First-principles data

Within r2SCAN, trigonal Ag<sub>7</sub>Au<sub>11</sub>In<sub>2</sub> [P-3m1, No. 164] is found to have a net moment of 0.00 μB per atom.

Within r²SCAN+rVV10, cubic PdSn<sub>4</sub>Te<sub>4</sub> [P-43m, No. 215] is found to have a density of 6.70 g/cm³, an energy above competing phases of 119 meV/atom, a cohesive energy of 3.37 eV/atom and a states at Fermi level of 0.07 per eV per atom.

pyrochlore Nd<sub>2</sub>Pt<sub>2</sub>O<sub>7</sub> was studied in r2SCAN (remark: 4f moments left out), where its net moment equals 0.00 μB per atom.

orthorhombic ZnTeO<sub>3</sub> [Pnma, No. 62] was studied in DD-r²SCANH with spin-orbit coupling, where its excess of the least direct gap over the band gap by DD-r2SCANH equals 0.15 eV.